crystal  system  method  remark  result
bare Cu(111) slab  reaction HfCp(NMe2)3 → C11H22HfN3* + H* (by C-H scission; HfCp(NMe2)3 = (cyclopentadienyl)tris(dimethylamido)hafnium) at a full inhibitor layer of octylphosphonic acid (bound by OctPO3H2 → PC8H18O3* + ½ H2; 5.4 per nm²), 1.48 nm² supercell, gas pressure 10 Pa  transition-state theory on optB88-vdW//r2SCAN+rVV10  not checked against measurements; a surface atom is drawn up, over an unknown barrier; from a constrained structure, not a true saddle; its electronic state is in doubt; the final products' energy is unknown; with estimated vibrations  log10 of the net turnover frequency in s⁻¹ at 150 °C, neglecting competing reactions -44.1; log10 of the net turnover frequency in s⁻¹ at 250 °C, neglecting competing reactions -36.2; log10 of the net turnover frequency in s⁻¹ at 350 °C, neglecting competing reactions -30.8
a-HfO2 with a surface OH coverage of 6.7 per nm²  reaction GaCl3 → GaCl2* + Cl* at a full inhibitor layer of (dimethylamino)trimethylsilane (bound by SiMe3(NMe2) + H* → SiC3H9* + C2H7N; 2.5 per nm²), less one molecule per cell,, slab cell with a surface area of 1.19 nm²  rev-vdW-DF2//r2SCAN+rVV10  not checked against measurements; one patch of a glass that a learned potential made  reaction energy with the products still adsorbed, referenced to the separated reactants -1.77 eV
bare Ru(0001)  reaction Ni(dmap)2 → C10H23N2NiO2* + H* (by C-H scission; Ni(dmap)2 = bis(1-dimethylamino-2-propoxo)nickel), 1.57 nm² cell  r2SCAN+rVV10  not checked against measurements  reaction energy to the adsorbed products relative to the separated reactants (annealed surface) -4.14 eV
methylated amorphous SiO2 with 2.8 Si-CH3/nm² and 1.4 OH/nm² (model of SiOCH)  reaction O-H* + Si(OH)(OtBu)3 → O-Si(OH)(OtBu)2* + tBuOH (Si(OH)(OtBu)3 = tris(tert-butoxy)(hydroxy)silane) at a full inhibitor layer of (dimethylamino)trimethylsilane (bound by SiMe3(NMe2) + H* → SiC3H9* + C2H7N; 0.7 per nm²), slab cell with a surface area of 1.45 nm²  r2SCAN+rVV10  one patch of a glass that a learned potential made; the slab may have a lower form  transition-state H-O distance of the reacting pairs, shorter of the two 1.02 Å; longer reacting H-O distance at the transition state 1.50 Å; transition-state Si-O distance of the reacting pairs, shorter of the two 1.80 Å; longer reacting Si-O distance at the transition state 2.07 Å
distorted cubic TaN(100), bare  reaction C4H10O3P* + H2O → BuPO3H2 + OH* at a full inhibitor layer of butylphosphonic acid (bound by BuPO3H2 → PC4H10O3* + ½ H2; 5.2 per nm²), slab cell with a surface area of 1.54 nm²  RPBE//r2SCAN+rVV10  r2SCAN+rVV10 missed its lab check on layers' densities and losses; a structure isn't fully relaxed; other bonds change too; the ideal slab's distortion is peculiar to this cell; the reference surface relaxed to a lower form  net reaction energy with reactants and products at infinite separation 0.38 eV; product desorption energy -0.66 eV
bare W(110) slab  reaction [C4H9S]* + Mo(PhEt)2 → [C4H9S]Mo(PhEt)* + PhEt (Mo(PhEt)2 = bis(ethylbenzene)molybdenum) at a full inhibitor layer of butanethiol (bound by BuSH → C4H9S* + ½ H2; 6.1 per nm²), less one molecule per cell,, slab cell with a surface area of 1.48 nm²  r2SCAN+rVV10  not checked against measurements; a structure isn't fully relaxed; from a constrained structure, not a true saddle; the reference layer relaxed to a lower form  apparent activation energy relative to the separated reactants 4.87 eV
bare Si0.5Ge0.5(100), with buckled dimers (p(2×2)) versus amorphous SiO2 with 4.1 OH per nm²  initial uptake of SiCl4 with no inhibitor, precursor pressure of 10 Pa  transition-state theory on rev-vdW-DF2//r2SCAN+rVV10 (no better than guessing on published processes)  this method missed its lab check on sticking probabilities; first steps on ideal surfaces, not a film's selectivity; one patch of a glass that a learned potential made; the limits are for a further step that takes 1 s or no time; the reference surface relaxed to a lower form; the slab has a lower form; this approach missed its lab check on selectivity; uptake on bare SiGe is rough  upper bound of the log10 uptake rate on bare SiGe relative to SiO2 at 600 °C 4.2
wurtzite CoO(0001) with 5.7 bridging OH per nm² (a model of cobalt's native oxide)  reaction O-H* + HfCl4 → O-HfCl3* + HCl at a full inhibitor layer of butanethiol (bound by BuSH + OH* → C4H9S* + H2O; 5.7 per nm²), less one molecule per cell,, 1.40 nm² cell, gas at 10 Pa  transition-state theory on optB88-vdW//r2SCAN+rVV10  not checked against measurements; from a constrained structure, not a true saddle; the top may be a constrained point on the way into the layer; this method nearly closes the oxide's gap; with estimated vibrations  log10[k(250 °C)/s⁻¹] for the adsorbed precursor state reacting 3.0
bare Rh(111)  reaction Ru(tmm)(CO)3 → C7H5O3Ru* + H* (by C-H scission; Ru(tmm)(CO)3 = tricarbonyl(trimethylenemethane)ruthenium) at a full inhibitor layer of (dimethylamino)trimethylsilane (bound by SiMe3(NMe2) → SiC5H14N* + ½ H2; 2.0 per nm²), less one molecule per cell,, 0.99 nm² cell, gas at 10 Pa  transition-state theory on optB88-vdW//r2SCAN+rVV10  not checked against measurements; its electronic state is in doubt; r2SCAN+rVV10's magnetism here may be an artefact; with estimated vibrations  base-10 logarithm of the reverse rate coefficient in s⁻¹ at 250 °C 7.1; log10 γ (γ = reaction probability per collision) at 250 °C 0.0
native oxide of tungsten, modeled as amorphous WO3 with 4.1 OH per nm²  reaction Mo(cht)(CO)3 → Mo(cht)(CO)2* + CO (Mo(cht)(CO)3 = tricarbonyl(cycloheptatriene)molybdenum), slab cell with a surface area of 1.46 nm²  r2SCAN+rVV10  this method missed its lab check on barriers; a structure isn't fully relaxed; one patch of a glass that a learned potential made; the path was followed in a higher electronic state  activation energy E_a referenced to the adsorbed state 1.73 eV; apparent activation energy relative to the separated reactants 0.78 eV
Mo(110), with half a layer of O in threefold hollows (2×1)  tricarbonyl(trimethylenemethane)ruthenium adsorbed on a full inhibitor layer of butanethiol (bound by BuSH → C4H9S* + ½ H2; 5.0 per nm²), less one molecule per cell,, 1.82 nm² cell  optB88-vdW//r2SCAN+rVV10  not checked against measurements; the reference layer relaxed to a lower form  adsorption energy for molecular (undissociated) adsorption, negative if favorable -0.63 eV
Si(110), with one H on each top Si atom  reaction Si-H* + Hf(NEtMe)4 → Si-Hf(NEtMe)3* + HNEtMe (Hf(NEtMe)4 = tetrakis(ethylmethylamido)hafnium), 1.25 nm² cell, gas at 10 Pa  transition-state theory on rev-vdW-DF2//r2SCAN+rVV10  this method missed its lab check on sticking probabilities; a higher saddle may lie on the way; crowded by its periodic images  Arrhenius activation energy of the reaction from the adsorbed state at 250 °C 0.72 eV; log10[k(250 °C)/s⁻¹] for the adsorbed precursor state reacting 5.4
bare TiN(100)  reaction GaMe3 → GaMe2* + Me* (GaMe3 = trimethylgallium) at a full inhibitor layer of aniline (bound by aniline → C6H6N* + ½ H2; 4.5 per nm²), less one molecule per cell,, 1.78 nm² cell, gas at 10 Pa  transition-state theory on rev-vdW-DF2//r2SCAN+rVV10  not checked against measurements; from a constrained structure, not a true saddle; the product can fall back, so it assumes a further step that takes 1 s; with estimated vibrations  log10 of the net turnover frequency in s⁻¹ at 150 °C, neglecting competing reactions -12.8; log10 of the net turnover frequency in s⁻¹ at 250 °C, neglecting competing reactions -13.2; log10 of the net turnover frequency in s⁻¹ at 350 °C, neglecting competing reactions -13.5
amorphous MoO3, OH coverage 4.1 nm⁻² (native MoOx model)  reaction O-H* + MoCl5 → O-MoCl4* + HCl at a full inhibitor layer of acetic acid (bound by AcOH + OH* → C2H3O2* + H2O; 4.1 per nm²), less one molecule per cell,, slab cell with a surface area of 1.46 nm²  HSE06-D3(BJ)//r2SCAN+rVV10  not checked against measurements; a structure isn't fully relaxed; from a constrained structure, not a true saddle; one patch of a glass that a learned potential made; the products lie above the transition state; the reference layer relaxed to a lower form  apparent activation energy relative to the separated reactants -0.55 eV; change in transition-state energy due to the inhibitor (inhibited − uninhibited, most favorable site on each) -0.43 eV
bare Pt(111) slab  HfCl4 adsorbed on a full inhibitor layer of butanal (bound by butanal → C4H7O* + ½ H2; 5.4 per nm²), less one molecule per cell,, slab cell with a surface area of 1.67 nm²  transition-state theory on optB88-vdW//r2SCAN+rVV10  not checked against measurements; the reference layer relaxed to a lower form; with estimated vibrations  Arrhenius activation energy for molecular desorption (250 °C) 0.97 eV; log10 of the rate constant for non-dissociative desorption in s⁻¹ at 150 °C 5.6; log10 of the rate constant for non-dissociative desorption in s⁻¹ at 250 °C 7.8; log10 of the rate constant for non-dissociative desorption in s⁻¹ at 350 °C 9.3
amorphous Si3N4 with surface densities of 4.3 NH2 and 4.3 NH per nm²  reaction N-H* + Ru(EtCp)2 → N-Ru(EtCp)* + EtCpH (Ru(EtCp)2 = bis(ethylcyclopentadienyl)ruthenium) at a full inhibitor layer of (3-aminopropyl)triethoxysilane (bound by APTES → SiC9H22NO3* + H*; 1.7 per nm²), less one molecule per cell,, 1.16 nm² supercell, gas pressure 10 Pa  transition-state theory on HSE06-D3(BJ)//r2SCAN+rVV10  not checked against measurements; an unconfirmed saddle; its edge-sharing tetrahedra may be unusually reactive; one patch of a glass that a learned potential made; the separated products may be too high; the slab has a lower form; with estimated vibrations  log10 of the net turnover frequency in s⁻¹ at 150 °C, neglecting competing reactions -19.5; log10 of the net turnover frequency in s⁻¹ at 250 °C, neglecting competing reactions -15.6; log10 of the net turnover frequency in s⁻¹ at 350 °C, neglecting competing reactions -13.2
Si0.5Ge0.5(100)(2×1) at 1 ML Cl coverage (one Cl on each dimer atom)  GeCl4 adsorbed, slab cell with a surface area of 1.22 nm²  transition-state theory on optB88-vdW//r2SCAN+rVV10  not checked against measurements; one random arrangement of the alloy  log10 of the rate constant for non-dissociative desorption in s⁻¹ at 150 °C 12.2; log10 of the rate constant for non-dissociative desorption in s⁻¹ at 250 °C 12.9
product state of O-H* + Ru(EtCp)(NC4H4) → O-Ru(EtCp)* + pyrrole on a-Ta2O5 at 4.7 OH nm⁻²  reaction Ru(EtCp)* + H2 → RuH(EtCp)* + H* (with that H on an atom that held the fragment), 1.27 nm² supercell, gas pressure 10 Pa  transition-state theory on rev-vdW-DF2//r2SCAN+rVV10  not checked against measurements; one patch of a glass that a learned potential made; the product can fall back, so it assumes a further step that takes 1 s; the slab has a lower form; with estimated vibrations  log10 of the net turnover frequency in s⁻¹ at 150 °C, neglecting competing reactions -16.7; log10 of the net turnover frequency in s⁻¹ at 250 °C, neglecting competing reactions -15.7; log10 of the net turnover frequency in s⁻¹ at 350 °C, neglecting competing reactions -15.1; log10 of the net turnover frequency in s⁻¹ at 450 °C, neglecting competing reactions -14.6
amorphous RuO2 film on Ru(0001) bearing 3.8 OH/nm² (model of the native oxide on Ru)  tetrakis(ethylmethylamido)hafnium adsorbed, slab cell with a surface area of 1.57 nm²  optB88-vdW//r2SCAN+rVV10  not checked against measurements; a lower, reacted state exists; includes a change of the surface's moments; includes a rearrangement of the surface; its electronic state is in doubt; one patch of a glass that a learned potential made  adsorption energy for molecular (undissociated) adsorption, negative if favorable -2.51 eV
hydroxylated monoclinic ZrO2(-111), with 4.5 bridging OH per nm², carrying the product of O-H* + Mo(NMe2)4 → O-Mo(NMe2)3* + HNMe2  reaction Mo(NMe2)3* + H2 → MoH(NMe2)2* + HNMe2 (with further changes of bonds), 1.33 nm² supercell, gas pressure 10 Pa  transition-state theory on optB88-vdW//r2SCAN+rVV10  not checked against measurements; a structure isn't fully relaxed; other bonds change too; the precursor's own reaction is doubtful  Arrhenius activation energy for desorption of the gaseous product at 250 °C 0.50 eV; log10(k_des/s⁻¹) of the gaseous product at 250 °C 12.8
a-MoO3 vs. a-SiO2 substrate pair (the former modeling Mo native oxide with 4.1 OH/nm², the latter with 4.1 OH/nm²)  initial uptake of bis(cyclopentadienyl)ruthenium with no inhibitor, precursor pressure of 10 Pa  transition-state theory on rev-vdW-DF2//r2SCAN+rVV10 (no better than guessing on published processes)  this method missed its lab check on sticking probabilities; first steps on ideal surfaces, not a film's selectivity; one patch of a glass that a learned potential made; the slab has a lower form; this approach missed its lab check on selectivity; uptake on oxidised Mo is rough  decimal log of the ratio of uptake rates on oxidized Mo and on SiO2 at 150 °C 5.9; decimal log of the ratio of uptake rates on oxidized Mo and on SiO2 at 250 °C 3.9; decimal log of the ratio of uptake rates on oxidized Mo and on SiO2 at 350 °C 2.6
bare Ir(111) slab  HfCl4 adsorbed on a full inhibitor layer of butanethiol (bound by BuSH → C4H9S* + ½ H2; 5.7 per nm²), slab cell with a surface area of 1.59 nm²  r2SCAN+rVV10  not checked against measurements  adsorption energy for molecular (undissociated) adsorption, negative if favorable -0.30 eV
fully H-covered 4H-SiC(0001) with one adatom on each top Si site  reaction Ru(tmm)(CO)3 → Ru(tmm)(CO)2* + CO (Ru(tmm)(CO)3 = tricarbonyl(trimethylenemethane)ruthenium), 0.98 nm² supercell, gas pressure 10 Pa  transition-state theory on ωB97M-V//r2SCAN+rVV10  r2SCAN+rVV10 missed its lab check on sticking probabilities; on the hexagonally stacked one of this polytype's two terraces  log10 of the net turnover frequency in s⁻¹ at 150 °C, neglecting competing reactions -19.3; log10 of the net turnover frequency in s⁻¹ at 250 °C, neglecting competing reactions -15.4; log10 of the net turnover frequency in s⁻¹ at 350 °C, neglecting competing reactions -12.7; log10 of the net turnover frequency in s⁻¹ at 450 °C, neglecting competing reactions -10.7
a-Al2O3 with a surface OH coverage of 7.2 per nm²  reaction SiMe2(NMe2)2 → SiMe2(NMe2)* + NMe2* (with one of the surface's OH pulled off it and onto the Si in the product's settled form, so that the unit has no bond to the surface; SiMe2(NMe2)2 = bis(dimethylamino)dimethylsilane), 1.11 nm² supercell, gas pressure 10 Pa  transition-state theory on r2SCAN+rVV10  this method missed its lab check on sticking probabilities; a product has no bond to the surface, and might desorb; one patch of a glass that a learned potential made; other bonds change too; the product can fall back, so it assumes a further step that takes 1 s; the saddle covers only part of the step; the slab has a lower form; with estimated vibrations  log10 of the net turnover frequency in s⁻¹ at 150 °C, neglecting competing reactions -9.4; log10 of the net turnover frequency in s⁻¹ at 250 °C, neglecting competing reactions -8.7; log10 of the net turnover frequency in s⁻¹ at 350 °C, neglecting competing reactions -8.1; log10 of the net turnover frequency in s⁻¹ at 450 °C, neglecting competing reactions -8.6